Calculated properties

LiSc3O3 [No. 221] | r2SCAN | density: 3.76 g/cm³ | energy above competing phases: 118 meV/atom | cohesive energy: 5.82 eV/atom | states at Fermi level: 0.49 per eV per atom
La3Y9Sc7Ga9Al3SbO48 [No. 146] | r2SCAN | density: 5.21 g/cm³ | cohesive energy: 6.41 eV/atom
Au2Zn3 [No. 139] | r2SCAN | density: 12.69 g/cm³ | energy above competing phases: 13 meV/atom | cohesive energy: 2.45 eV/atom | states at Fermi level: 0.26 per eV per atom
TiAlGe [No. 65] | r2SCAN | density: 5.18 g/cm³ | cohesive energy: 4.40 eV/atom | states at Fermi level: 0.56 per eV per atom
hexagonal CsCdBr3 | r²SCAN+rVV10 | density: 4.79 g/cm³ | energy above competing phases: -19 meV/atom | cohesive energy: 2.81 eV/atom; vs experiment: density 4.77 g/cm³ (hexagonal)
BaMg2Bi2 [No. 62] | r2SCAN | density: 5.95 g/cm³ | energy above competing phases: 47 meV/atom | cohesive energy: 2.76 eV/atom; vs experiment: BaMg2Bi2 (Al2CaSi2 type, P-3m1): density 5.95 g/cm³ (X-ray density)
Nb4C3N [Pm-3m] | r2SCAN | density: 7.87 g/cm³ | energy above competing phases: 54 meV/atom | cohesive energy: 7.43 eV/atom | states at Fermi level: 0.38 per eV per atom
Co17Al15 [Fm-3m] | r2SCAN | density: 6.43 g/cm³ | energy above competing phases: 21 meV/atom | cohesive energy: 4.68 eV/atom | states at Fermi level: 0.26 per eV per atom